- tetragonal Y2Pt2O5 (#84): DFT (r2SCAN) single-crystal elastic constant C33 326.4 GPa, single-crystal elastic constant C44 36.79 GPa, Poisson's ratio (Voigt–Reuss–Hill average) 0.358, polycrystalline longitudinal sound velocity 4.927 km s⁻¹, S-wave velocity of the polycrystalline material 2.320 km s⁻¹, Debye temperature from elastic constants 333.8 K